clean RuAl(110), ordered monolayer of the phosphonic acid C11H25O4P (R-PO(OH)2 → RPO3H* + ½ H2, R = 11-hydroxyundecyl), grafting density 3.19 molecules/nm², 2 per simulation cell | BEEF-vdW on rev-vdW-DF2 geometries (remark: not checked against measurements; r2SCAN+rVV10's magnetism here may be an artefact) | reaction energy per molecule (from the uncoated surface and the gas, negative if favourable) -2.29 eV | work function of the uncoated surface 4.91 eV
Si(111), with one OH on each top Si atom, ordered monolayer of the silanetriol C4H12O3Si (O-H* + R-Si(OH)3 → O-Si(OH)2R* + H2O, R = butyl), grafting density 3.91 molecules/nm², 2 per simulation cell | BEEF-vdW on rev-vdW-DF2 geometries (remark: not checked against measurements; the silanes aren't cross-linked) | reaction energy per molecule (from the uncoated surface and the gas, negative if favourable) -0.78 eV
clean Rh(111), ordered monolayer of the thiol C11H24S (R-SH → RS* + ½ H2, R = undecyl), grafting density 5.36 molecules/nm², 1 per simulation cell | r2SCAN+rVV10 on rev-vdW-DF2 geometries (remark: not checked against measurements) | reaction energy per molecule (from the uncoated surface and the gas, negative if favourable) -2.83 eV | work function of the uncoated surface 5.25 eV
fully OH-capped 4H-SiC(0001) surface, one OH per topmost Si, ordered monolayer of the aminosilane C15H35NOSi (O-H* + R-SiMe2(NMe2) → O-SiMe2R* + HNMe2, R = 11-hydroxyundecyl), grafting density 2.04 molecules/nm², 1 per simulation cell | r2SCAN+rVV10 on rev-vdW-DF2 geometries (remark: not checked against measurements; on the hexagonally stacked one of this polytype's two terraces; the reference surface relaxed to a lower form) | reaction energy per molecule (from the uncoated surface and the gas, negative if favourable) -1.03 eV
clean rutile SnO$_{2}$ (110) surface, ordered monolayer of the amine C12H27N (R-NH2 → RNH2*, R = dodecyl), grafting density 2.33 molecules/nm², 1 per simulation cell | BEEF-vdW on rev-vdW-DF2 geometries (remark: not checked against measurements; sensitive to the slab's thickness) | reaction energy per molecule (from the uncoated surface and the gas, negative if favourable) -2.30 eV
clean Ta(110), ordered monolayer of the carboxylic acid C13H23F3O2 (R-COOH → RCOO* + ½ H2, R = 12,12,12-trifluorododecyl), grafting density 3.26 molecules/nm², 1 per simulation cell | BEEF-vdW on rev-vdW-DF2 geometries (remark: not checked against measurements; a carboxylate has bent over, and binds through its carbon too) | reaction energy per molecule (from the uncoated surface and the gas, negative if favourable) -4.11 eV
bare wurtzite ZnO(10-10), ordered monolayer of the carboxylic acid C12H24O2 (R-COOH → RCOO* + H*, R = undecyl, H* on a surface anion), 3.98 molecules per nm², 2 per cell | BEEF-vdW on rev-vdW-DF2 geometries (remark: not checked against measurements) | reaction energy per molecule (from the uncoated surface and the gas, negative if favourable) -2.59 eV
clean ZrN(100), ordered monolayer of the phosphonic acid C18H39O3P (R-PO(OH)2 → RPO3H* + ½ H2, R = octadecyl), grafting density 3.18 molecules/nm², 1 per simulation cell | BEEF-vdW on rev-vdW-DF2 geometries (remark: not checked against measurements) | reaction energy per molecule (from the uncoated surface and the gas, negative if favourable) -4.77 eV | work function of the uncoated surface 2.71 eV
bare RuO2(110), ordered monolayer of the thiol C4H10S (R-SH → RS* + H*, R = butyl, H* on a surface anion), 3.4 molecules per nm², 2 per cell | rev-vdW-DF2 (remark: not checked against measurements; r2SCAN+rVV10's magnetism here may be an artefact; without spin, though the layer may be magnetic) | reaction energy per molecule (from the uncoated surface and the gas, negative if favourable) -2.33 eV | reaction energy per area (from the uncoated surface and the gas, negative if favourable) -7.9 eV/nm²
clean TiN(100), ordered monolayer of the sulfonic acid C8H18O3S (R-SO3H → RSO3* + ½ H2, R = octyl), grafting density 3.2 molecules/nm², 2 per simulation cell | r2SCAN+rVV10 on rev-vdW-DF2 geometries (remark: not checked against measurements) | reaction energy per molecule (from the uncoated surface and the gas, negative if favourable) -3.58 eV | work function of the uncoated surface 2.79 eV
clean rutile TiO$_{2}$ (110) surface, ordered monolayer of the sulfonic acid C8H18O3S (R-SO3H → RSO3* + H*, R = octyl, H* on a surface anion), grafting density 2.61 molecules/nm², 1 per simulation cell | BEEF-vdW on rev-vdW-DF2 geometries (remark: not checked against measurements; sensitive to the slab's thickness) | reaction energy per molecule (from the uncoated surface and the gas, negative if favourable) -2.20 eV
clean TiC(100), ordered monolayer of the thiol C8H18S (R-SH → RS* + ½ H2, R = octyl), grafting density 4.29 molecules/nm², 2 per simulation cell | rev-vdW-DF2 (remark: not checked against measurements) | reaction energy per molecule (from the uncoated surface and the gas, negative if favourable) -1.32 eV | reaction energy per area (from the uncoated surface and the gas, negative if favourable) -5.6 eV/nm² | work function of the uncoated surface 4.69 eV
bare Pt(111), ordered monolayer of the phosphonic acid C11H26NO3P (R-PO(OH)2 → RPO3H* + ½ H2, R = 11-aminoundecyl), 3.75 molecules per nm², 1 per cell | rev-vdW-DF2 (remark: not checked against measurements) | reaction energy per molecule (from the uncoated surface and the gas, negative if favourable) -1.79 eV | reaction energy per area (from the uncoated surface and the gas, negative if favourable) -6.7 eV/nm² | work function of the uncoated surface 5.99 eV
clean NiAl(110), ordered monolayer of the thiol C6HF5S (R-SH → RS* + ½ H2, R = pentafluorophenyl), grafting density 4.33 molecules/nm², 2 per simulation cell | optB88-vdW on rev-vdW-DF2 geometries (remark: not checked against measurements) | reaction energy per molecule (from the uncoated surface and the gas, negative if favourable) -1.38 eV